Calculated properties

| Crystal | Symmetry | System | Functional | Remark | Result | measured |
|---|---|---|---|---|---|---|
| SrHf8C2N8 | P2/m | - | DFT-r2SCAN | - | density 10.78 g/cm³; energy above competing phases 15 meV/atom; cohesive energy 7.33 eV/atom; states at Fermi level 0.10 per eV per atom | - |
| Sr2Th3Si3C | P63/mcm | - | DFT-r2SCAN | - | volume 26 Å³/atom | - |
| Y2Zr3CN4 | R3m | - | DFT-r2SCAN | - | density 6.54 g/cm³; energy above competing phases 16 meV/atom; cohesive energy 6.99 eV/atom; states at Fermi level 0.21 per eV per atom | - |
| CuAl | Pmma | - | DFT-r2SCAN | - | formation energy -0.2 eV/atom | CuAl (C2/m): formation enthalpy = -9.8 kcal/mol (298 K) |
| Ra9Sn4O17 | I-4 | (210) slab | DFT-r2SCAN | perhaps lowered by a distortion | surface energy 0.9 J/m2 | - |
| ScIn7O12 | R3 | - | the study of doping limits (r2SCAN, against HSE06's band edges) | - | n-type doping limit below the conduction-band bottom -1.53 eV | - |
| Ba6La3Cu6Ta3O25 | Pmm2 | neutral vacancy on the oxygen sublattice, O-rich | DFT-r2SCAN | - | formation energy 1.3 eV | - |
| CuMnS2 | I-42d | (102) slab | DFT-r2SCAN | - | work function 5.7 eV | - |
| NaReN2 | P-6m2 | temperature: 300 | Boltzmann equation in PET-MAD, on a structure that the potential relaxed and DFT didn't | - | mean lattice thermal conductivity at 300 K by the Boltzmann equation in a learned potential 75.85 W/(m K); lattice thermal conductivity in its best direction at 300 K by the Boltzmann equation in a learned potential 107.38 W/(m K); lattice thermal conductivity in its worst direction at 300 K by the Boltzmann equation in a learned potential 12.81 W/(m K); ratio of the best direction's lattice thermal conductivity to the worst's at 300 K by the Boltzmann equation in a learned potential 8.38; mean lattice thermal conductivity with one isotope of each element at 300 K by the Boltzmann equation in a learned potential 78.01 W/(m K); mean width of the phonons, as a share of their frequency, at 300 K by the Boltzmann equation in a learned potential 0.50 % | - |
| PrNi4Cd | F-43m | - | DFT-r2SCAN | 4f levels left out | calculated band gap 0.0 eV | - |
| Cu2ScInO4 | P-3m1 | - | DFT-HSE06 | - | calculated band gap 2.1 eV | - |
| Hf10Ga3Pb2C6 | P-6m2 | - | DFT-r2SCAN | - | formation energy -0.8 eV/atom | - |
| LiMg2AsI2 | P-3m1 | - | DFT-HSE06 | - | calculated least direct gap 2.88 eV | - |
| MgBe2H6 | Ibam | - | derived from HSE06, and from the study of self-trapping (r2SCAN, with the carrier's self-interaction removed), with any spin-orbit correction | - | calculated band gap, with any spin-orbit shift, less the depth of the self-trapped hole's level 2.88 eV | - |
| Ni2GeSi3 | R-3m | - | DFT-r2SCAN | - | magnetic moment 0.0 μB/atom | - |
| TaNbIr | Cmmm | - | DFT-r2SCAN | - | volume 17 Å³/atom | - |
| NaSr4SnSe4 | I-4 | - | r2SCANh | - | volume 31 Å³/atom | - |
| Cs6RhPd23Te12 | Immm | - | DFT-r2SCAN | - | volume 26 Å³/atom | - |
| SrCa2O3 | Immm | interstitial Ru | r2SCAN, against HSE06's band edges | - | defect's donor level, below the conduction-band bottom 2.30 eV; defect's acceptor level, above the valence-band top 3.86 eV; defect's deepest level, from the nearer band edge 2.46 eV | - |
| L10 platinum manganese | - | - | DFT-r2SCAN | - | formation energy -0.8 eV/atom | - |
| Ba5Bi7O18 | P1 | - | DFT-r2SCAN | - | calculated band gap 0.1 eV | - |
| KCuZnTiSe3S | Ama2 | - | DFT-r2SCAN | - | magnetic moment 0.0 μB/atom | - |
| Sc23SnSe24S24 | P1 | - | DFT-r2SCAN | - | volume 22 Å³/atom | - |
| NiSn4 | P3121 | (10-12) slab, nonmagnetic calculation | DFT-r2SCAN | - | surface energy 0.4 J/m2 | - |
| Lu2Fe3O7 | Pnnm | - | DFT-r2SCAN | - | volume 12 Å³/atom | - |
| BaScSi | P4/nmm | (001) surface | r2SCAN+rVV10 | - | work function 2.6 eV | - |
| Ra2SnO4 | I4/mmm | chlorine interstitial defect | r2SCAN, against HSE06's band edges | - | defect's donor level, below the conduction-band bottom 2.49 eV | - |
| TaSe2 (tantalum diselenide) | C2/m | - | r2SCAN+rVV10 | - | magnetic moment 0.0 μB/atom | - |
| Y2BiO2 | P-3m1 | (01-12) slab | DFT-r2SCAN | - | surface energy 0.9 J/m2 | - |
| AlSiO3 | P-31m | - | DFT-r2SCAN | - | formation energy -2.9 eV/atom | - |
| NaLi8Sb3 | P-3m1 | - | DFT-HSE06 | - | calculated least direct gap 2.14 eV; calculated band gap with spin-orbit coupling 0.99 eV | - |
| Cs2AuH2 | Cmce | (100) surface | r2SCAN+rVV10 | - | surface energy 0.1 J/m2 | - |